Simulation summary

## Cu₂CrMnO₄ (#15)
DFT (r2SCAN) results
magnetic moment: 0.9 Bohr magnetons per atom

## CoPt₂Ni (#156), (0001) in-plane biaxial strain of +3%, no out-of-plane cell relaxation
WC results
magnetic moment: 0.8 Bohr magnetons per atom

## Fe₂Co₃Pd₃ (#115)
DFT (PBE) results
magnetic moment: 1.5 Bohr magnetons per atom

## FeNiO2 (C2/m), +0.5% uniaxial strain along [010]
DFT-LDA results
magnetic moment: 0.0 Bohr magnetons per atom

## La3MnBr3 (Pm-3m)
DFT (PBE) results
remark: not the ground state
magnetic moment: 0.2 Bohr magnetons per atom

## CoAu₂In₃ (#156)
DFT (PBEsol) results
magnetic moment: 0.2 Bohr magnetons per atom

## V₂S₃Se, two-dimensional (2D) nanosheet, in-plane strain: +4%, biaxial
HSEsol results
magnetic moment: 0.3 Bohr magnetons per atom

## Hf2ZrVO8 (Cmmm), -2.4% biaxial strain in the (001) plane
PBEsol+U results
magnetic moment: 0.1 Bohr magnetons per atom